Computed values

According to WC, moissanite-6H (SiC) (initial space group P63mc, form 1) has an energy relative to the P3m1 structure of -0.23 meV/atom.